First-principles data

Q: What does r2SCAN+rVV10 give for SnO/GaSe bilayer?
A: The interface binding energy is 10.5 meV Å⁻², the d_int is 3.88 angstrom and the interface dipole barrier is 0.0147 eV.

Task: estimate the a dielectric-dependent hybrid + SOC result for the PbSnO₃–SrZr₀.₇₅Ti₀.₂₅O₃ heterointerface (substrate: PbSnO₃(001)) (remark: this method failed a lab check: barrier for electrons).
Answer: conduction band offset of SrZr₀.₇₅Ti₀.₂₅O₃ with respect to PbSnO₃ 0.851 eV

Task: estimate the r2SCAN+rVV10 with HSE06 band edges result for Pbam PbZrO3(001) on Fd-3m Ge(100), fit 2.
Answer: valence band offset of PbZrO₃ with respect to Ge -2.58 eV and conduction band offset of PbZrO₃ with respect to Ge 0.284 eV

Q: What does r2SCAN+rVV10 with HSE06 band edges give for the palmierite-type Ba₃P₂O₈(0001)/hexagonal MoTe₂(0001) interface?
A: The valence band offset of Ba₃P₂O₈ with respect to MoTe₂ is -0.418 eV and the conduction band offset of Ba₃P₂O₈ with respect to MoTe₂ is 5.43 eV.

Q: What does r2SCAN+rVV10 with HSE06 band edges give for the fcc Ag(100)/β-YSF(10-10) contact (remark: this method failed a lab check: a barrier's change between two metals on one substrate)?
A: The electron Schottky barrier is 0.556 eV and the hole Schottky barrier is 2.98 eV.

Task: estimate the r2SCAN+rVV10 result for Pm-3m CsBr(110) on P42/mmc PtS(101).
Answer: work of separation per unit area 0.514 J/m², shortest interfacial contact distance 2.67 angstrom and potential step due to the interface dipole -1.61 eV

Task: estimate the r2SCAN+rVV10 result for a rhombohedral Ge₄As₂Te₇(0001)/orthorhombic MgTi₂O₅(001) junction.
Answer: work of separation per unit area 0.358 J/m², shortest interfacial contact distance 2.98 angstrom and potential step due to the interface dipole 0.0450 eV

Task: estimate the r2SCAN+rVV10 with HSE06 band edges result for R-3m GeSb2Te4(0001) on I-42m Zr3GeO8(001).
Answer: valence band offset of GeSb₂Te₄ with respect to Zr₃GeO₈ 3.95 eV and conduction band offset of GeSb₂Te₄ with respect to Zr₃GeO₈ -1.54 eV

Task: estimate the r2SCAN+rVV10 result for a trigonal Te(10-10)/hexagonal MoSe₂(0001) junction.
Answer: work of separation per unit area 0.294 J/m², shortest interfacial contact distance 3.49 angstrom and potential step due to the interface dipole -0.0881 eV

Task: estimate the r2SCAN+rVV10 result for a tetragonal RbAlF₄(001)/scheelite CaWO₄(001) junction.
Answer: work of separation per unit area 0.197 J/m², shortest interfacial contact distance 3.04 angstrom and potential step due to the interface dipole -0.270 eV

Task: estimate the r2SCAN+rVV10 with HSE06 band edges result for the orthorhombic Sr₂Ta₂O₇(010)/tetragonal CuInSe₂(110) interface.
Answer: valence band offset of Sr₂Ta₂O₇ with respect to CuInSe₂ -3.28 eV and conduction band offset of Sr₂Ta₂O₇ with respect to CuInSe₂ 0.335 eV

Q: What does r2SCAN+rVV10 with HSE06 band edges give for the cubic MgSe₂(110)/cubic SrTiO₃(110) interface, lattice match 2?
A: The valence band offset of MgSe₂ with respect to SrTiO₃ is 2.15 eV and the conduction band offset of MgSe₂ with respect to SrTiO₃ is 1.48 eV.